Compound; System; Functional; Remark; Isotropic hyperfine coupling constant A_iso of the 183W nucleus with the most spin density, charge state 0 [MHz]
Se vacancy with added F near the interface of amorphous HfO2 on monolayer WSe2; located in the single layer of WSe2, 1.6 Å off interface #1; HSE06+D3(BJ); "one site in one model; this method missed its lab check"; 12.6